{"compound": "(111) AlHf2Nb surface", "space_group": "Cmcm, orthorhombic", "method": "r²SCAN", "work function Φ [eV]": 3.68}
{"compound": "(116) HReV2 surface", "space_group": "I-4m2, tetragonal", "method": "r²SCAN", "work function Φ [eV]": 4.09}
{"compound": "(100) InSbTa6 surface", "space_group": "Pm-3, cubic", "method": "PBEsol", "work function Φ [eV]": 4.27}
{"compound": "(011) Ge11N6Sr14 surface", "space_group": "Pmmn, orthorhombic", "method": "r²SCAN+rVV10", "work function Φ [eV]": 3.01}
{"compound": "CuAsSe", "space_group": "Pnma", "system": "(011) surface", "method": "r²SCAN", "work function Φ [eV]": 5.11}
{"compound": "(01-15) Bi2Sb2Sn surface", "space_group": "P-3m1, trigonal", "method": "r²SCAN", "work function Φ [eV]": 4.05}
{"compound": "TmGeO", "space_group": "P-3m1", "system": "(10-13) surface", "method": "r²SCAN", "work function Φ [eV]": 3.85}
{"compound": "(113) Al4CuSc surface", "space_group": "P4/mmm, tetragonal", "method": "r²SCAN", "work function Φ [eV]": 4.17}